Calculated properties

Q: What does r²SCAN0 give for cyanospinel potassium tetracyanocadmate?
A: The isotropic shear modulus is 3.24 GPa, the isotropic Young's modulus is 9.13 GPa, the isotropic Poisson's ratio is 0.410, the elastic constant C11 is 22.4 GPa, the elastic constant C12 is 14.2 GPa and the elastic constant C13 is 14.2 GPa.

Q: What does RPBE give for B3 aluminum arsenide?
A: The isotropic shear modulus is 39.7 GPa, the isotropic Young's modulus is 98.5 GPa, the isotropic Poisson's ratio is 0.241, the elastic constant C11 is 100 GPa, the elastic constant C12 is 45.0 GPa and the elastic constant C13 is 45.0 GPa.
Measurements on it find a shear modulus of 44 GPa, a Young's modulus of 116 GPa, a Poisson's ratio of 0.27, a C11 of 119.3 GPa (zinc blende, 300 K) and a C12 of 57.2 GPa (zinc blende, 300 K).

Q: What does DFT (PBEsol) give for Be3Al2Si6O18 [P6/mcc]?
A: The isotropic shear modulus is 72.3 GPa, the isotropic Young's modulus is 191 GPa, the isotropic Poisson's ratio is 0.319, the elastic constant C11 is 291 GPa, the elastic constant C12 is 127 GPa and the elastic constant C13 is 119 GPa.
When Be3Al2Si6O18 (P6/mcc) is measured, the shear modulus is 79.2 GPa (beryl, 298 K, Voigt-Reuss-Hill average), the Poisson's ratio is 0.306 (beryl, single crystal, 298 K, sample of density 2.724 g/cm3, Hill average from single-crystal elastic constants, ultrasonic pulse), the C11 is 280 GPa (beryl, single crystal, adiabatic), the C12 is 128.9 GPa (hexagonal, single crystal, 298 K) and the C13 is 118.5 GPa (hexagonal, single crystal, 298 K).

Task: estimate the HSEsol result for zinc-blende CdS [F-43m].
Answer: isotropic shear modulus 19.0 GPa, isotropic Young's modulus 52.0 GPa, isotropic Poisson's ratio 0.367, elastic constant C11 79.2 GPa, elastic constant C12 58.1 GPa and elastic constant C13 58.1 GPa
In experiments on CdS (P63mc), the shear modulus is 15 GPa, the Young's modulus is 45 GPa and the Poisson's ratio is 0.38.